{"compound": "Cs3NaPb8O18", "space_group": "R-3m, #166", "method": "r2SCAN+rVV10", "mass density [g/cc]": 6.35, "energy of cohesion [eV per atom]": 3.83}